{"compound": "Mo3VSeTe7", "space_group": "P3m1", "method": "TM", "remark": "doubtful: the moment doesn't fit the electron count, so bands are partly filled on this k-mesh", "maximum site-projected spin moment [μ_B]": 0.944}
{"compound": "Ca5Bi3O", "space_group": "Fmmm", "system": "W substituting for Bi (9-fold site), 1 in 12", "method": "HSE12s", "N(E) within ~0.4 eV of EF [states/eV per atom]": 0.249}
{"compound": "hexagonal Co4WTi", "space_group": "P-6m2, No. 187", "system": "Sc_Ti, on 1 of 6 sublattice sites", "method": "PBEsol+DMFT", "maximum dynamically screened moment of a d shell in the paramagnetic state [μ_B]": 0.405, "maximum equal-time d-shell moment [μ_B]": 1.617}
{"compound": "tetragonal Al3Fe4Si", "space_group": "P4/mmm, No. 123", "system": "(110) slab, 4.0 Å thick film", "method": "r2SCAN meta-GGA", "remark": "doubtful: it includes the strain energy of another functional's geometry", "γ_surf [J/m2]": 1.59}
{"compound": "rhombohedral Ni3PtGeSi3", "space_group": "R3, No. 146", "system": "Pd_Pt, on 1 of 4 sublattice sites", "method": "r2SCAN+rVV10", "ΔE_sub [eV]": 0.06}
{"compound": "LiNbO3-type ZnSnO3", "space_group": "R3c", "system": "Re substituting for Sn, 1 in 8", "method": "HSE12s", "calculated energy gap between occupied and unoccupied states [eV]": 1.809, "M_tot per cell [μ_B]": 3, "maximum site-projected spin moment [μ_B]": 1.855}
{"compound": "orthorhombic AlLa2Si", "space_group": "Pmc21, No. 26", "method": "DFT (PBEsol)", "remark": "without LO-TO splitting", "top zone-centre optical mode [cm^-1]": 332}
{"compound": "La2InGa", "space_group": "Fm-3m", "system": "(110) surface, 16.2 Å film", "method": "HSE12", "N(E) within ~0.2 eV of EF [states/eV per atom]": 0.368}
{"compound": "monoclinic Sn5Se4", "space_group": "P21/c, No. 14", "method": "DFT (PBEsol)", "remark": "without LO-TO splitting", "top zone-centre optical mode [cm^-1]": 190}
{"compound": "orthorhombic CoNi2W", "space_group": "Ama2, No. 40", "method": "r2SCAN meta-GGA", "Debye characteristic temperature from elastic data [K]": 438.9}
{"compound": "trigonal Nb2Ta3C2N3", "space_group": "P3m1, No. 156", "system": "neutral C_N (next to 6 Nb), 40-atom supercell, elemental reference states", "method": "r2SCAN meta-GGA", "energy of formation [eV]": 2.18}
{"compound": "orthorhombic InNbTi2", "space_group": "Cmcm, No. 63", "system": "(001) slab, 7.1 Å thick film", "method": "HSE06 hybrid DFT", "remark": "doubtful: it includes the strain energy of another functional's geometry", "γ_surf [J/m2]": 2.02}
{"compound": "Re2STe3", "space_group": "P-1", "system": "sheet, 2 layers", "method": "HSE06+D3", "valence band maximum below the vacuum level [eV]": 5.16}
{"compound": "scheelite-type lithium scandium tetrafluoride", "system": "(001) slab, 10.0 Å thick film", "method": "HSE12s", "valence band maximum below the vacuum level [eV]": 11.37}
{"compound": "rhombohedral Cu5Co3", "space_group": "R-3m, No. 166", "method": "DFT (PBEsol)", "magnetization M [μB/atom]": 0.59}
{"compound": "orthorhombic Zn6SSe5", "space_group": "Pmm2, No. 25", "method": "B1WC", "calculated max. energy gap near EF [eV]": 2.439, "calculated energy gap between occupied and unoccupied states [eV]": 2.439}
{"compound": "RuRh", "space_group": "P-3m1", "system": "(0001) surface, 17.1 Å film", "method": "HSE06 hybrid DFT", "E_vac − EF [eV]": 5.00}
{"compound": "tetragonal Ag4Au5", "space_group": "I4/mmm, No. 139", "system": "(100) slab, 8.6 Å thick film", "method": "r2SCAN+D4", "calculated band-gap energy [eV]": 0.00}
{"compound": "tetragonal Au2Pd9Cr", "space_group": "P4/mmm, No. 123", "system": "Zn_Au, on 1 of 4 sublattice sites", "method": "DFT (PBEsol)", "remark": "not the ground state; doubtful", "M_tot per cell [μ_B]": 5.735}
{"compound": "tetragonal silver aluminate", "space_group": "I-42d, No. 122", "system": "neutral O_i, 32-atom supercell, elemental reference states", "method": "DFT (PBEsol)", "energy of formation [eV]": 0.85}
{"compound": "RbCrC2O6", "space_group": "R-3", "method": "HSE06 hybrid DFT", "calculated max. energy gap near EF [eV]": 4.662, "calculated energy gap between occupied and unoccupied states [eV]": 4.662, "maximum site-projected spin moment [μ_B]": 2.625}
{"compound": "rhombohedral In3Te4", "space_group": "R-3m, No. 166", "method": "HSE12s", "N(E) within ~0.4 eV of EF [states/eV per atom]": 0.197}
{"compound": "tetragonal hafnium germanate", "space_group": "P4/nbm, No. 125", "method": "HSE06 hybrid DFT", "electron band mass [m_e]": 1.02}
{"compound": "rhombohedral Ge3Bi2S6", "space_group": "R3m, No. 160", "system": "neutral V_S (site 1 of 6), 33-atom supercell", "method": "r2SCAN+SOC", "N(E) within ~0.4 eV of EF [states/eV per atom]": 0.227}